{"formula": "AgF", "sg": "P63/mmc", "xc": "PBE", "remark": "doubtful: the gap is so narrow that the bands may be crossed or inverted", "computed smallest direct gap [eV]": 0.393, "measured": "AgF (Fm-3m): smallest direct gap 4.63 eV (single crystal, direct transition at zone centre)"}
{"formula": "CdZn5SeTe5", "sg": "P3m1", "xc": "PBE", "computed smallest direct gap [eV]": 0.520}